Simulation summary

crystal & symmetry & theory & DOS near E$_F$ (about ±0.2 eV) [states/eV per atom] \\
\hline
tetragonal Mo2B & I4/mcm & LAK & 0.600 \\